Formula & Space group & Method & Result \\
\hline
Tl2CaCeS4 & P2/m & r2SCAN+rVV10 & occupation n_3p per S atom 4.7; VBM-referenced center of mass of the occupied S 3p partial DOS -2.11 eV \\
BiInAg$_6$ & Pmm2, no. 25 & r2SCAN & occupation n_6s per Bi atom 1.9; mean energy of the filled bismuth 6s states measured from the Fermi level -11.12 eV; occupation n_6p per Bi atom 3.7; mean energy of the filled bismuth 6p states measured from the Fermi level -3.35 eV \\
GaAu$_4$Sc$_5$ & P4/mmm, no. 123 & r2SCAN & occupation n_3d per Sc atom 1.9; mean energy of the filled scandium 3d states measured from the Fermi level -2.37 eV; occupation n_5d per Au atom 9.6; mean energy of the filled gold 5d states measured from the Fermi level -5.23 eV; occupation n_4s per Ga atom 1.3; mean energy of the filled gallium 4s states measured from the Fermi level -6.64 eV \\
TaAu2Zn & P4/mmm & r2SCAN & occupation n_5d per Ta atom 4.1; mean energy of the filled tantalum 5d states measured from the Fermi level -2.51 eV; occupation n_5d per Au atom 9.6; mean energy of the filled gold 5d states measured from the Fermi level -5.35 eV; occupation n_3d per Zn atom 10; mean energy of the filled zinc 3d states measured from the Fermi level -7.82 eV \\
Mg4RhBi & C2/c & r2SCAN & occupation n_4d per Rh atom 9.0; mean energy of the filled rhodium 4d states measured from the Fermi level -2.15 eV; occupation n_6s per Bi atom 1.9; mean energy of the filled bismuth 6s states measured from the Fermi level -11.19 eV; occupation n_6p per Bi atom 4.8; mean energy of the filled bismuth 6p states measured from the Fermi level -2.66 eV \\
TlIO$_2$F$_2$ & Pca2$_1$, no. 29 & r2SCAN & occupation n_2p per O atom 4.9; VBM-referenced center of mass of the occupied O 2p partial DOS -2.03 eV; occupation n_2p per F atom 5.6; VBM-referenced center of mass of the occupied F 2p partial DOS -3.45 eV \\
N3S4O2F & P21/c & r2SCAN+rVV10 & occupation n_2p per N atom 3.6; VBM-referenced center of mass of the occupied N 2p partial DOS -3.63 eV; occupation n_3p per S atom 2.6; VBM-referenced center of mass of the occupied S 3p partial DOS -4.70 eV; occupation n_2p per O atom 4.8; VBM-referenced center of mass of the occupied O 2p partial DOS -3.73 eV \\
YbGa2 & P63/mmc & r2SCAN & occupation n_5d per Yb atom 1.9; mean energy of the filled ytterbium 5d states measured from the Fermi level -3.82 eV; occupation n_4f per Yb atom 13.7; mean energy of the filled ytterbium 4f states measured from the Fermi level -0.33 eV; occupation n_4s per Ga atom 0.9; mean energy of the filled gallium 4s states measured from the Fermi level -7.01 eV \\
Bi$_2$AlGa & R3m, no. 160 & r2SCAN+rVV10 & occupation n_4s per Ga atom 1.2; mean energy of the filled gallium 4s states measured from the Fermi level -6.49 eV; occupation n_4p per Ga atom 1.9; occupation n_3p per Al atom 1.9; occupation n_6s per Bi atom 1.6; mean energy of the filled bismuth 6s states measured from the Fermi level -11.28 eV \\
RhPd12Ag3 & P4/mmm & r2SCAN & occupation n_4d per Rh atom 8.1; mean energy of the filled rhodium 4d states measured from the Fermi level -2.50 eV; occupation n_4d per Pd atom 9.3; mean energy of the filled palladium 4d states measured from the Fermi level -2.42 eV; occupation n_4d per Ag atom 9.8; mean energy of the filled silver 4d states measured from the Fermi level -4.24 eV \\
LN-type zinc metatitanate & - & r2SCAN & occupation n_3d per Zn atom 9.9; VBM-referenced center of mass of the occupied Zn 3d partial DOS -4.32 eV; occupation n_3d per Ti atom 2.0; VBM-referenced center of mass of the occupied Ti 3d partial DOS -3.28 eV; occupation n_2p per O atom 5.0; VBM-referenced center of mass of the occupied O 2p partial DOS -2.58 eV \\
Ce$_8$C$_3$O$_4$N & R$\bar{3}$m, no. 166 & r2SCAN & occupation n_2p per O atom 4.7; mean energy of the filled oxygen 2p states measured from the Fermi level -4.96 eV; occupation n_2p per N atom 3.9; mean energy of the filled nitrogen 2p states measured from the Fermi level -2.90 eV \\